Computed values

We ran DFT (LDA) on TaV (space group Cmmm, no. 65) and found that its calculated energy band gap is 0.00 eV.
When ordered ZnSe₀.₅Te₀.₅ (space group R3m, no. 160) is calculated with HSE06@PBE, the calculated energy band gap is 1.40 eV. When ZnSe0.5Te0.5 (alloy, F-43m) is measured, the band gap is 2.3 eV.